According to hybrid DFT (HSE06), Ar at an interstitial site in FeSi-type ruthenium monosilicide [P2$_1$3] has a nearest-neighbour Ar–Ru distance, charge state +2 of 2.15 angstrom, a nearest-neighbour Ar–Ru distance, charge state +1 of 2.16 angstrom and a nearest-neighbour Ar–Ru distance, charge state 0 of 2.16 angstrom.